Simulation summary

WMo2S5Te (P3m1) by vdW-DF2 → calculated band gap 0.0 eV